Calculated properties

Crystal & Symmetry & Functional & Remark & E_mix (ref. CoSi and CoAl, both Pm-3m) [meV per atom] \\
\hline
Al1 Co4 Si3 & Im-3m, No. 229 & LDA (VWN) & doubtful: it includes the strain energy of another functional's geometry & -39.35 \\